Simulation summary

We ran HSE06 on a Si dangling bond (backed by two Si and one Ge, a centre of the Pb family) with added F near the interface of SiO2 on strained Si0.5Ge0.5(001), lattice-matched in-plane to Si (0.9 Å into the Si0.5Ge0.5 from interface 1) (remark: one site in one model; one charge is only metastable; a lower structure may be missing; the passivant doesn't stay bonded at the defect; the defect moves or rebonds away from this site; its rebonding leaves an atom further out short of a bond; its depth differs with its charge; this method missed its lab check) and found that its thermodynamic charge-state transition energy (0/-2) from the valence band top of Si0.5Ge0.5 is 1.64 eV and its thermodynamic charge-state transition energy (-1/-2) from the valence band top of Si0.5Ge0.5 is 0.98 eV.